Task: estimate the DFT (PBEsol) result for KTlCl₂ (space group R3m).
Answer: volume 31 Å³/atom

Task: estimate the PET-OMAD-S (machine-learned potential) result for Sn₆Ge₂Te₃Se₅ (space group I4/mmm).
Answer: volume 27 Å³/atom